DFT results

Ca5RhPd4 (1 1 0) [P4/mmm], 7.4 Å thin film by DFT-r2SCAN (remark: doubtful) => density of states within about 0.2 eV of the Fermi level 0.380 states/eV per atom
Rh2ZnSn4 (10-11) [R-3m], 7.4 Å thin film by HSE12s (remark: doubtful: it includes the strain energy of another functional's geometry) => surface energy 0.85 J/m²
TlF3 (0 1 0) [Pnma], 10.6 Å thin film by HSEsol => calculated band gap 3.46 eV
CsRb2ScF6 [Fm-3m] by SevenNet-0 (machine-learned potential) => formation energy -3.23 eV per atom
La2MnPt4Si3 [P-4m2], Co_Mn, site fraction 1/4 by BEEF-vdW (remark: not the ground state) => density of states within about 0.4 eV of the Fermi level 0.630 states/eV per atom, spin polarisation near the Fermi level -8.17 %, net spin moment of the cell 13.57 μB, largest spin moment on one atom 3.651 μB
La2Cu3Al [P63/mmc], (10-10) surface, 9.6 Å film by PET-OMat-S (machine-learned potential) => surface energy 0.75 J/m²
GeTiTe3, neutral V_Te in a sheet, cell size N_atoms = 30 by DFT-PBEsol => work function 4.58 eV
Fe9PtPd2 [P-3m1] by MACE-MPA-0 (machine-learned potential) => elastic constant C44 35.71 GPa, Poisson's ratio (Hill average) 0.375, longitudinal speed of sound in a polycrystal 4.565 km/s, transverse speed of sound in a polycrystal 2.040 km/s, elastic Debye temperature 291.2 K
ZnIr2Se4 [I41/amd], Sb substituting for Se, 1 in 16 by DFT-HSE06 => calculated widest gap near the Fermi level 0.998 eV, calculated gap between filled and empty levels 0.000 eV
Rb2CdCl2Br2 [I4/mmm], Se_Br, site fraction 1/10 by DFT-r2SCAN => lattice constant a 5.269 Å, lattice constant c 16.92 Å, mean distance from the doped site to its nearest neighbour 2.654 Å, change in volume per atom 0.477 %
PdNi (0 0 1) [C2/m], 8.6 Å thin film by DFT-PBEsol => density of states within about 0.2 eV of the Fermi level 1.504 states/eV per atom, spin polarisation near the Fermi level -75.16 %, largest spin moment on one atom 0.812 μB
Pb3Sn2STe4 (11-20) [R3m], 4.4 Å thin film by DFT-r2SCAN => surface energy 0.18 J/m²